Simulation summary

1. α-cristobalite SiO₂(101) surface with a single-silanol density of 4.9 nm⁻², reaction O-Mg(C5H5)* + NH3 → O-Mg(NH2)* + CpH (co-reactant's ligand exchange; following O-H* + MgCp2 → O-Mg(C5H5)* + CpH; the grafted Mg is bonded to one O and one OH of the surface), 1.63 nm² surface cell: transition-state theory on HSE06-D3(BJ)//r2SCAN+rVV10 (remark: r2SCAN+rVV10 missed its lab check on barriers) log10 of the gas-surface reaction rate in s⁻¹ per free site at a reactant gas pressure of 1 Torr and 200 °C -1.2, log10 of the gas-surface reaction rate in s⁻¹ per free site at a reactant gas pressure of 1 Torr and 300 °C -0.6, log10 of the gas-surface reaction rate in s⁻¹ per free site at a reactant gas pressure of 1 Torr and 400 °C -0.2, lg(k/s⁻¹), adsorbed state → TS, at 100 °C -4.7, lg(k/s⁻¹), adsorbed state → TS, at 200 °C -1.0, lg(k/s⁻¹), adsorbed state → TS, at 300 °C 1.4
2. Si(100)(2×1) with two F atoms per dimer (one on each Si), etch step F2(g) → F (on a further Si and a further Si) + F (on a further Si), with the surface's Si-Si parted (the first reaction of F2 near the Si-O back bond of (*O)2(*SiF)SiF; O inserted in two of its back bonds), 1.18 nm² surface cell: transition-state theory on RPBE//r2SCAN+rVV10 (remark: r2SCAN+rVV10 missed its lab check on barriers; another bond may react more easily; the saddle may be that of another motion) log₁₀[r(1 Torr, 25 °C)/s⁻¹] for reaction from the gas phase (r per free site) -0.7, log₁₀[r(1 Torr, 250 °C)/s⁻¹] for reaction from the gas phase (r per free site) 1.2, log₁₀[r(1 Torr, 600 °C)/s⁻¹] for reaction from the gas phase (r per free site) 2.3
3. Ge(100)-(2×1) with H-Ge-Ge-H surface dimers, reaction Ge-H* + HfCl4 → Ge-Cl* + HfHCl3 (ligand's swap with surface hydrogen), 1.28 nm² surface cell: transition-state theory on RPBE//r2SCAN+rVV10 (remark: not checked against measurements; the products lie above the transition state) log10 of the gas-surface reaction rate in s⁻¹ per free site at a reactant gas pressure of 1 Torr and 100 °C -19.8, log10 of the gas-surface reaction rate in s⁻¹ per free site at a reactant gas pressure of 1 Torr and 200 °C -15.5, log10 of the gas-surface reaction rate in s⁻¹ per free site at a reactant gas pressure of 1 Torr and 300 °C -12.6, log10 of the gas-surface reaction rate in s⁻¹ per free site at a reactant gas pressure of 1 Torr and 400 °C -10.6
4. 2×1 reconstruction of the clean Si(001) surface, reaction SiHCl3(g) → SiCl3* + H* (dissociative adsorption; SiCl3 goes to the Ge atom and H to the Si atom) at the two atoms of one dimer (bare Si and bare Ge), 2.36 nm² surface cell: transition-state theory on RPBE//r2SCAN+rVV10 (remark: r2SCAN+rVV10 missed its lab check on barriers) log10 of the gas-surface reaction rate in s⁻¹ per free site at a reactant gas pressure of 1 Torr and 400 °C -4.5, log10 of the gas-surface reaction rate in s⁻¹ per free site at a reactant gas pressure of 1 Torr and 600 °C -3.1, log10 of the gas-surface reaction rate in s⁻¹ per free site at a reactant gas pressure of 1 Torr and 800 °C -2.2, log10 of the gas-surface reaction rate in s⁻¹ per free site at a reactant gas pressure of 1 Torr and 1000 °C -1.6
5. (0001) surface of β-Si₃N₄ terminated by NH₂ (6.0 nm⁻²) and NH (6.0 nm⁻²), etch step (*N)2(*NH)SiH + HF(g) → (*N)2(*NH)SiF + H2(g) (HF replacing H), 1.50 nm² surface cell: transition-state theory on HSE06-D3(BJ)//r2SCAN+rVV10 (remark: r2SCAN+rVV10 missed its lab check on barriers) log₁₀[r(1 Torr, 25 °C)/s⁻¹] for reaction from the gas phase (r per free site) -16.2, log₁₀[r(1 Torr, 250 °C)/s⁻¹] for reaction from the gas phase (r per free site) -8.0, log₁₀[r(1 Torr, 600 °C)/s⁻¹] for reaction from the gas phase (r per free site) -3.6, log₁₀[k(25 °C)/s⁻¹] for reaction from the adsorbed complex -14.7, log₁₀[k(250 °C)/s⁻¹] for reaction from the adsorbed complex -2.9, log₁₀[k(600 °C)/s⁻¹] for reaction from the adsorbed complex 3.5